Calculated properties

Crystal & Case & Theory & Remark & Mean energy of the majority-spin As p level in the valence band (above the valence band edge) [eV] & Bottom of the majority-spin As p level in the valence band (above the valence band edge) [eV] & Top of the majority-spin As p level in the valence band (above the valence band edge) [eV] & Filling of the majority-spin As p level in the valence band [%] & Share on As of the majority-spin As p level in the valence band [%] \\
\hline
HfS2 (P-3m1) with As on 2.08% of the S sites (6.2×10²⁰ cm⁻³) & bulk layered crystal, periodic array of neutral dopants, at the undoped r2SCAN+rVV10 lattice, no spin-orbit coupling & TASK on r2SCAN+rVV10 geometries & not checked against measurements; the valence band edge is ill-defined & -0.05 & -0.29 & 0.070 & 100 & 27 \\